NiSb2Si2O10 (space group No. 14)
functional: r²SCAN+U
enthalpy of formation: -2.14 eV per atom

HfRb2OF4 (space group No. 123)
functional: r²SCAN+rVV10
ρ_calc: 4.68 g cm⁻³
energy above the lowest-energy combination of other phases: 28 meV per atom
cohesive energy Ec: 5.37 eV per atom

SnEu3I2 (space group No. 164)
functional: r²SCAN+rVV10
enthalpy of formation: -1.17 eV per atom

hexagonal perovskite rubidium magnesium hydride (space group No. 194)
functional: G0W0 from r²SCAN, before the exciton
computed G0W0 band gap without excitonic effects: 5.32 eV

lithium metaphosphate (space group No. 57)
functional: DFT-HSE06
computed electronic band gap: 7.44 eV

AgLi2AsSe4 (space group No. 121), ion: Li, by: vacancy, directions: 1
functional: a learned potential (on structures that it relaxed and DFT didn't)
vacancy-mediated Li migration barrier (MLIP): 0.44 eV

caesium chlorochromate (space group No. 62)
functional: DFT-r2SCAN
enthalpy of formation: -1.91 eV per atom

SrTiGe (space group P4/nmm)
functional: DFT-PBE
cell volume per atom: 27.9 Å3/atom

GaNb2Ti (space group No. 131)
functional: DFT-PBE
magnetic moment per atom: 0.00 μB/atom

RbPbThF7 (space group P21/m)
functional: DFT-r2SCAN
enthalpy of formation: -3.60 eV per atom

Rb3SeBr (space group No. 166)
functional: DFT-r2SCAN
cell volume per atom: 46.6 Å3/atom

MnSi2B2O8 (space group No. 147)
functional: r²SCAN+U
ρ_calc: 3.33 g cm⁻³

ZnMn3CsSb3 (space group No. 28)
functional: DFT-r2SCAN
ρ_calc: 5.31 g cm⁻³
energy above the lowest-energy combination of other phases: -8 meV per atom
cohesive energy Ec: 2.77 eV per atom

Cs4Sb2I3Cl9 (space group Cm)
functional: HSEsol
computed smallest direct gap: 1.22 eV
computed E_gap with SO coupling: 1.03 eV
ρ_calc: 3.78 g cm⁻³
energy above the lowest-energy combination of other phases: 32 meV per atom

ReHgCl6 (space group No. 5)
functional: DFT-HSE06
computed electronic band gap: 2.55 eV

CrAlCoO4 (space group No. 74)
functional: r²SCAN+U
computed smallest direct gap: 2.99 eV

CuInTe2 (space group I-42d)
functional: r²SCAN+rVV10
reaction energy for loss of solid Te: 0.45 eV per Te atom
mass fraction released as Te in the first step: 29.4 %

UFeSi2 (space group Pbcm)
functional: DFT-r2SCAN
magnetic moment per atom: 0.00 μB/atom

IrLaBa2O6 (space group No. 12)
functional: DFT-HSE06
magnetic moment per atom: 0.00 μB/atom

Ba3VO6B (space group No. 147)
functional: r²SCAN+U
enthalpy of formation: -2.92 eV per atom

Hg3Cs2Se4 (space group No. 72)
functional: r²SCAN+rVV10
G: 11 GPa
elastic modulus (E): 29 GPa

Li2MgCdBi2 (space group P-4m2)
functional: r²SCAN+rVV10
magnetic moment per atom: 0.00 μB/atom

MoI2Cl (space group No. 63)
functional: r²SCAN+U
cell volume per atom: 37.3 Å3/atom

In5RhY (space group No. 123)
functional: DFT-PBE
ρ_calc: 7.75 g cm⁻³
energy above the lowest-energy combination of other phases: -16 meV per atom
cohesive energy Ec: 3.50 eV per atom
DOS at EF: 0.35 per eV per atom

Os6LaB2C (space group No. 139)
functional: DFT-PBE
enthalpy of formation: -0.06 eV per atom

HoThAsSe (space group P4/mmm)
functional: DFT-r2SCAN
ρ_calc: 9.03 g cm⁻³
DOS at EF: 0.541 per eV per atom

PdSr2Ge2O7 (space group No. 15)
functional: DFT-r2SCAN
ρ_calc: 5.19 g cm⁻³
energy above the lowest-energy combination of other phases: 40 meV per atom
cohesive energy Ec: 5.10 eV per atom

V2NaKO6 (space group No. 5)
functional: r²SCAN+U
ρ_calc: 2.80 g cm⁻³

ZnNiO2 (space group I41/amd)
functional: DFT-r2SCAN
cell volume per atom: 9.4 Å3/atom

SrAlSi (space group P-6m2)
functional: anisotropic Eliashberg theory in PBEsol
critical temperature within the anisotropic Migdal–Eliashberg formalism: 4.8 K
lab value: SrAlSi (phase not stated): superconducting temperature 5.1 K

CoO2H (space group R-3m)
functional: r²SCAN+U
G: 79 GPa
elastic modulus (E): 214 GPa

GaKTe2 (space group No. 122)
functional: DFT-r2SCAN
cell volume per atom: 36.4 Å3/atom